Simulation summary

TiBrCl (Pmn21) by r2SCAN+U+rVV10 => m_e*[100] 4.6 mₑ, electron m* (∥ b) 6.8 mₑ
Pt2IrRh (P4mm) by r2SCAN => reflectance at a wavelength of 450 nm 75 %, reflectance at a wavelength of 550 nm 77 %, reflectance at a wavelength of 633 nm 79 %, reflectance at a wavelength of 650 nm 79 %
Ba8As5I (I-4) by r2SCAN+rVV10 => energy offset between the first and second valence bands 0.00 eV
RbNpSnTe3 (P21/m) by HSE06 => calculated E_g^dir 1.17 eV
Re3Gd2B6 (C2/c) by r2SCAN => calculated band gap E_g 0.00 eV
Mn3FeP4O16 (Pm) by r2SCAN+U => electron m* (∥ b) 0.85 mₑ, m_e* along c 11 mₑ, m_e*[100] 23 mₑ
Y3Fe6CoNi2 (R-3m) by r2SCAN => total magnetic moment per atom 1.31 μB/atom
weberite-type NbGd3O7 (Cmcm) by r2SCAN => a-axis hole effective mass 1.1 mₑ, hole effective mass along [010] 3.1 mₑ, hole effective mass along the c axis 3.8 mₑ